{"formula": "a-SiO2 terminated by OH at an areal density of 4.1 nm⁻²", "case": "band of the twist of CH2 bonded to C and N (mixed with the rock of CH3 bonded to C; the lower in wavenumber of 2 such; one mode per cell) at the reacting site before the step O-H* + (O)2Hf(NEtMe)2* → (O)3Hf(NEtMe)* + HNEtMe (earlier: Hf(NEtMe)4 binds at O-H and loses NEtMe as HNEtMe, then the grafted group loses NEtMe as HNEtMe to another O-H), 1.5 nm² cell", "xc": "DFT (PBEsol)", "remark": "not checked against measurements; one small patch, and a learned potential made the glass", "infrared intensity (per cell, field normal to the surface) [km/mol]": 0.8}
{"formula": "β-Si3N4(0001) (NH2: 6.0 nm⁻², NH: 6.0 nm⁻²)", "case": "band of the twist of NH2 bonded to two Si (mixed with the Mo-N stretch of N bonded to Mo and Si; Si-N stretch of N bonded to Mo and Si; one mode per cell) at the reacting site after the step N-MoF5* + N2H4 → N-MoF4(NHNH2)* + HF (earlier: MoF6 binds at N-H and loses F as HF; one surface proton had also moved), 1.5 nm² cell", "xc": "r²SCAN+rVV10", "remark": "not checked against measurements; the product may have lower forms", "infrared intensity (per cell, field normal to the surface) [km/mol]": 48}